Crystal; Space group; Method; Remark; Alloy formation enthalpy from the I4/mcm parent compounds RuSn₂ and RuPb₂ [meV atom⁻¹]
PbSnRu; Ima2; DFT-LDA; doubtful: it includes the strain energy of another functional's geometry; 15.85